Simulation summary

| Crystal | Symmetry | System | Theory | Remark | Result |
|---|---|---|---|---|---|
| gas-phase reaction AlMe2Br → AlMeBr + Me | - | - | ωB97M(2)//PBE0-D3(BJ) | not checked against measurements | BDE at 298 K 349.1 kJ/mol |
| near-interface Mg_In plus H in an a-Al₂O₃/a-In₃GaZn₂O₈ stack | - | 2.4 angstroms inside the In₃GaZn₂O₈ (amorphous) from interface 1 | TASK | one site in one model; shallow levels aren't counted | stable charge q between the valence and conduction band edges of a-In₃GaZn₂O₈ 0.00 e |
| α-cristobalite SiO₂(101) with 4.9 single Si-OH groups per nm² | - | reaction O-Hf(NEtMe)3* + MeNH2 → O-Hf(NHMe)(NEtMe)2* + HNEtMe (co-reactant's ligand exchange; following O-H* + Hf(NEtMe)4 → O-Hf(NEtMe)3* + HNEtMe; the grafted Hf is bonded to one O and one OH of the surface), periodic surface cell, 1.63 nm² | transition-state theory on rev-vdW-DF2//r2SCAN+rVV10 | r2SCAN+rVV10 missed its lab check on barriers; a barrierless path may exist; a lower path may exist | log₁₀ of the first-order rate constant for reaction from the adsorbed state, in s⁻¹, at 100 °C 0.4; log₁₀ of the first-order rate constant for reaction from the adsorbed state, in s⁻¹, at 200 °C 3.1; log₁₀ of the first-order rate constant for reaction from the adsorbed state, in s⁻¹, at 300 °C 4.9; log₁₀ of the first-order rate constant for reaction from the adsorbed state, in s⁻¹, at 400 °C 6.1 |
| H₂O over fluorinated rutile GeO₂(110) bearing F at 5.6 nm⁻² in terminal and 5.6 nm⁻² in bridging sites | - | coverage 0.93 × 10¹⁴ cm⁻², molecular state | r2SCAN+rVV10 | - | distortion energy of the surface on adsorption 0.02 eV; ΔE_def of the adsorbate 0.00 eV; adsorbate-surface interaction energy relative to the deformed fragments -0.37 eV; nonlocal dispersion contribution to the adsorption energy -0.10 eV; zero-point vibrational energy difference upon adsorption 0.07 eV; highest-frequency harmonic mode of the adsorbate 3875 cm⁻¹ |
| an isolated pair of neutral Rb and Sn atoms | - | lowest electronic state found, relative to the separate atoms | scalar-relativistic Hartree-Fock | not checked against measurements | interatomic potential energy U(r) at r = 0.3 Å 10925.0 eV; interatomic potential energy U(r) at r = 0.35 Å 7477.5 eV; interatomic potential energy U(r) at r = 0.4 Å 5236.1 eV; interatomic potential energy U(r) at r = 0.45 Å 3700.9 eV; interatomic potential energy U(r) at r = 0.5 Å 2704.1 eV; interatomic potential energy U(r) at r = 0.6 Å 1558.8 eV |
| CH₃CH(CH₃)OH* → CH₃CH(CH₂)OH* + H* on Rh(111) | - | - | optB88-vdW//rev-vdW-DF2 | the same calculation in rev-vdW-DF2 missed its lab check | activation energy from the adsorbed reactant 0.78 eV; TS energy vs. gas-phase reactant -0.11 eV |
| clean m-HfO₂(1̄11) | - | surface Hf atom (bonded to 6 O, and to N of the adsorbate; 0.8 Å below the adsorbate-free surface's top heavy atom; one of 2 alike) beside intact adsorbed Hf(NEtMe)4, adsorbed at a surface density of 0.76 × 10¹⁴ per cm² | HSE06 ΔSCF on r2SCAN+rVV10 geometries | its lab check passed, but had no case like this; less sure for a transition metal in a compound | Hf 4f7/2 BE shift from the substrate signal -0.24 eV |
| fcc Cu Σ5 (001) twist grain boundary containing Mg | - | substituted for the most compressed Cu atom, one solute atom per 0.64 nm² of grain boundary | DFT-r2SCAN | this method missed its lab check | E_seg vs. substitutional solute in bulk Cu (E_seg < 0: segregation favored) 0.02 eV |
| Si(001)–HfSiO₄ interface | - | Hf atom (bonded to 6 O at 1.97 to 2.68 Å; 3.1 Å into the amorphous HfSiO4 from the interface) in a stack | PBEsol ΔSCF on HSE06 geometries | atoms' shifts narrowly missed their lab check; one small model of the interface; the frozen core made Hf's shifts 21% too large in test molecules | ΔBE(Hf 4f) vs. the amorphous HfSiO₄ interior mean -0.51 eV; initial-state Hf 4f CLS (vs. a-HfSiO₄ interior average) -0.31 eV; final-state screening component of the Hf 4f XPS shift from the mean line in the bulk-like region of the amorphous HfSiO₄ -0.20 eV |
| gaseous RuCpMe | - | name: (cyclopentadienyl)(methyl)ruthenium | r2SCAN-D4//ωB97X-D3(BJ) | not checked against measurements | first vertical ionization energy 7.03 eV; adiabatic IE 6.75 eV |
| Ag₂InMg | Fm3̄m | r2SCAN-relaxed structure | DFT-r2SCAN | the lattice has imaginary phonons at 295 K in one or more functionals | product of bulk resistivity and electron mean free path, ρ₀λ, for constant mean free path 12.1 ×10⁻¹⁶ Ω m² |
| free-standing ZrO₂ slab (parent phase: tetragonal P42/nmc, orientation: (110), cation layers: 6) | - | indexed with a = 3.6 Å, b = 3.6 Å, c = 5.2 Å, 2 × (O → 2 F) per 26 Å² surface cell on each side | HSE06 on r2SCAN+rVV10 geometries | not checked against measurements; it may have no barrier to the lower form; only metastable | E_surf (mean of both faces, relative to the crystal and free HF and H2O at 0 K) -1.36 J m⁻²; energy measured from bulk monoclinic (P21/c) and reservoirs of free HF and H₂O at 0 K -278.2 meV per cation; total-energy change per oxygen atom of the bare film replaced by 2 F, with uptake of HF and release of H₂O (exothermic if negative) -2.594 eV; abs(E_vac(top face) − E_vac(bottom face)) 0.12 eV; shift in bulk-based ionization potential from the bare-slab value (averaged over both surfaces) 0.17 eV |
| gas-phase reaction Mo(NtBu)2(NEt2)2 → Mo(NtBu)2(NEt2) + NEt2 | - | - | a collision-limit estimate on ωB97M-V//PBE0-D3(BJ) | not checked against measurements | maximum possible log10 k∞ at 200 °C, k∞ in s⁻¹ -12.4; maximum possible log10 k∞ at 300 °C, k∞ in s⁻¹ -6.5; maximum possible log10 k∞ at 400 °C, k∞ in s⁻¹ -2.3 |
| vitreous TiO₂ | - | reaction Ti-O + H2O → Ti-OH + H-O of one molecule with one Ti-O bond, in the transition state of attack at Ti bonded to 5 O, leaving O bonded to 3 Ti at 101° and 127° to the reacting bond, a single 1.88 Å bond selected for low TS energy | r2SCAN+rVV10 | a learned potential made the glass; other bonds change too; the attacked bond doesn't fully break | imaginary wavenumber ν̃‡ with the spectator glass atoms fixed 919 cm⁻¹; Ti(attacked)–O(leaving) distance 2.05 angstrom; distance from the molecule-derived O to the attacked Ti site 2.15 angstrom; separation between the incoming molecule's O and the transferred H 1.23 angstrom; r(leaving O···transferred H) 1.20 angstrom |
| 4H-CSi | - | W atom occupying a Si lattice site, 4H polytype, charge +1, spin 1/2, on the quasi-cubic site of Si, about Cs symmetry, nucleus: Si with 4 C at 1.87 to 1.88 Å, 3.14 Å from the atom with the most spin, mean of 2 alike | r2SCAN on HSE06 geometries | - | atomic spin population (Voronoi partitioning) 0.024 electrons |
| O vacancy occupied by a single H atom in amorphous In-Ga-Zn-O (In:Ga:Zn = 5:1:3) | - | one H–Zn bond (1.60 Å) and one H–In bond (2.05 Å), first O neighbour of H at 2.66 Å, defect in the +1 charge state | DFT-r2SCAN | a learned potential made the glass; this method's wavenumbers just missed their lab check | highest harmonic vibrational frequency of H 1598 cm⁻¹; net Bader charge of H -0.46 e |
| gas-phase dissociative electron attachment e⁻ + SnEtCl → SnEt + Cl⁻ | - | - | CCSD(T)//ωB97X-D3(BJ) | not checked against measurements | thermochemical threshold at 0 K 0.44 eV |
| SiOF + F⁺ + 2e⁻ channel in the electron ionization of gas-phase SiOF₂ | - | - | ωB97M-V//ωB97X-D3(BJ) | not checked against measurements | thermochemical threshold at 0 K 23.59 eV |
| gas-phase reaction Zr(allyl)Cl3 → ZrCl3 + allyl | - | - | ωB97M(2)//PBE0-D3(BJ) | not checked against measurements | BDE at 298 K 268.6 kJ/mol |
| decomposition of the SiBr adsorbate to Br and Si adatoms on molybdenum (110) | - | - | r2SCAN+rVV10//rev-vdW-DF2 | the same calculation in rev-vdW-DF2 missed its lab check; the saddle is mainly another motion than the bond's breaking | activation energy from the adsorbed reactant 0.28 eV |
| gas-phase reaction SbCl3(OMe2) → SbCl3 + Me2O | - | - | ωB97M-V//PBE0-D3(BJ) | not checked against measurements; a ligand is only loosely held | BDE at 298 K 37.0 kJ/mol; Gibbs energy change on reaction at 298 K and 1 bar -4 kJ/mol; Gibbs energy change on reaction at 500 K and 1 bar -35 kJ/mol; Gibbs energy change on reaction at 700 K and 1 bar -65 kJ/mol |
| diamond cubic Si | Fd3̄m | pair made of an interstitial Ni atom and substitutional B, total magnetization (μB): 1 for q = 0, 0 for q = -1 | DFT-HSE06 | such values missed their lab check | emission FWHM at 0 K for electron capture in charge state 0 0.09 eV; free-to-bound emission linewidth at 0 K (hole capture in charge state -1) 0.14 eV |
| the reaction SiHF* → SiH* + F* on Si-terminated PtSi(011) (axes b < a < c) | - | - | optB88-vdW//rev-vdW-DF2 | the same calculation in rev-vdW-DF2 missed its lab check | activation energy from the adsorbed reactant 0.66 eV |
| the gas-phase dissociative electron attachment e⁻ + CClBr → CBr⁻ + Cl | - | - | B2GP-PLYP-D3(BJ)//ωB97X-D3(BJ) | not checked against measurements | thermochemical threshold at 0 K 1.82 eV |